Simulation summary

Task: estimate the hybrid DFT (HSE06) result for GaAl$_4$Sb$_5$ in I$\bar{4}$m2.
Answer: unit-cell edge length a 4.363 Å, c 30.78 Å, crystal density 4.458 g/cm^3, nearest-neighbor distance averaged over all atoms 2.669 Å and minimum atomic pair distance r$_{min}$ 2.664 Å

Q: What does DFT (PBEsol) give for the neutral Sc vacancy in Sc$_3$IrO$_6$ in R$\bar{3}$ (periodic cell with 40 atoms)?
A: The maximum atom-resolved spin moment is 0.473 μB.

Q: What does hybrid DFT (HSE06) give for the neutral Zn vacancy (site 2 of 3) in LaHf$_2$Zn$_9$ in R$\bar{3}$m (periodic cell with 36 atoms)?
A: The D(E) averaged from about 0.4 eV below to about 0.4 eV above E$_F$ is 0.569 states/eV per atom.

Task: estimate the DFT (PBEsol) result for RbAmO$_2$F$_2$(11$\bar{2}$0) surface in R$\bar{3}$m (6.3 Å thick).
Answer: maximum atom-resolved spin moment 3.465 μB